Computed values

crystal  space group  system  functional  remark  result
AlFe₂GaIr₄  P4/mmm  Ru(Ir), sublattice concentration 1/16  DFT (r2SCAN)  -  D(E) averaged from about 0.4 eV below to about 0.4 eV above EF 0.510 states/eV per atom; near-EF spin polarization -55.27 %; total spin moment ms of the cell 36.96 μB; maximum local spin moment 3.459 μB
Pt₃S₈Ti  P3̄m1  Vac(S)× (site 2 of 4), 48-atom supercell  rVV10  -  D(E) averaged from about 0.4 eV below to about 0.4 eV above EF 0.251 states/eV per atom
AgPd₂Sc  P4/mmm  Vac(Sc)×, 32-atom supercell  DFT (r2SCAN)  -  D(E) averaged from about 0.4 eV below to about 0.4 eV above EF 0.161 states/eV per atom
Al₃IrNb₂  P6₃/mmc  -  MS0  -  D(E) averaged from about 0.4 eV below to about 0.4 eV above EF 0.515 states/eV per atom
MoNi2Si3  Pmc21  V substituting for Mo, 1 in 4  hybrid DFT (HSE06)  -  D(E) averaged from about 0.4 eV below to about 0.4 eV above EF 0.183 states/eV per atom
V3Mo2Sn  Cmmm  -  mBEEF  -  D(E) averaged from about 0.4 eV below to about 0.4 eV above EF 0.855 states/eV per atom
AsGa₅N₄  R3m  Vac(N)× (site 4 of 4), 30-atom supercell  DFT (r2SCAN)  -  D(E) averaged from about 0.4 eV below to about 0.4 eV above EF 0.171 states/eV per atom
AlGeLa  P6₃/mmc  Al(Ge)×, 48-atom supercell  hybrid DFT (HSE06)  doubtful  D(E) averaged from about 0.4 eV below to about 0.4 eV above EF 0.214 states/eV per atom